Computed values

Q: What does RPBE give for N solute at the Σ7(21-30)[0001] STGB in hcp Ru (area per solute atom of 0.61 nm²) (remark: the same calculation in r2SCAN missed its lab check)?
A: The segregation energy from an interstitial site in bulk Ru (negative if bound) (most stable site) is -1.58 eV.

Q: What does GGA-PBEsol give for hydrogen at the coincidence-lattice interface of ruthenium (0001) with the nitrogen-terminated (111) face of TiN (one solute per 1.01 nm² of interface, lattice-matched at 16:13 surface cells with a 13.9° twist, mismatch strain of 0.3% and 0.3% taken up by TiN) (remark: not checked against measurements; an idealized interface, with no sites tried inside the TiN)?
A: The segregation energy from an interstitial site in bulk Ru (negative if bound) (most stable site) is 0.04 eV.

Q: What does GGA-PBEsol give for N-segregated Ru(0001)/3C-SiC(111) coincidence interface, Si-terminated (one solute per 0.76 nm² of interface, lattice-matched at 4:3 surface cells with a 30° twist, mismatch strain of 1.4% and 1.4% taken up by SiC) (remark: not checked against measurements; an idealized interface, with no sites tried inside the SiC)?
A: The segregation energy from an interstitial site in bulk Ru (negative if bound) (most stable site) is -1.65 eV.

Task: estimate the r2SCAN meta-GGA result for B at the coincidence interface of Ru(0001) with Al-terminated α-Al2O3(0001) (solute replacing Ru, d = 2.5 Å from the interface plane, solute density 1/0.76 nm⁻², coincidence cell 3:1, twist 30°, ε(Al2O3) = -1.6%, -1.6%) (remark: not checked against measurements; an idealized interface, with no sites tried inside the Al2O3; the cell's two interfaces act on each other across the thin layer; a lower structure may exist).
Answer: segregation energy from an interstitial site in bulk Ru (negative if bound) 0.85 eV

Q: What does r2SCAN meta-GGA give for N at the Ru(0001)/β-Si3N4(0001) coincidence interface (one solute per 1.58 nm² of interface, lattice-matched at 25:3 surface cells with a 30° twist, mismatch strain of 2.6% and 2.6% taken up by Si3N4) (remark: not checked against measurements; an idealized interface, with no sites tried inside the Si3N4)?
A: The segregation energy from an interstitial site in bulk Ru (negative if bound) (most stable site) is -2.43 eV.

Task: estimate the r2SCAN meta-GGA result for oxygen segregated at the Ru(0001)∥Ta-terminated WC-type TaN(0001) coincidence interface (one solute per 1.01 nm² of interface, lattice-matched at 16:13 surface cells with a 13.9° twist, mismatch strain of 2.2% and 2.2% taken up by TaN) (remark: not checked against measurements; an idealized interface, with no sites tried inside the TaN).
Answer: segregation energy from an interstitial site in bulk Ru (negative if bound) (most stable site) -3.89 eV

Q: What does GGA-PBEsol give for C at the coincidence interface of Ru(0001) with O-terminated α-quartz SiO2(0001) (one solute atom per 0.82 nm², matched at 13:4 surface cells, rotated by 13.9°, SiO2 strained by -0.9% and -0.9%) (remark: not checked against measurements; an idealized interface, with no sites tried inside the SiO2)?
A: The segregation energy from an interstitial site in bulk Ru (negative if bound) (most stable site) is -1.10 eV.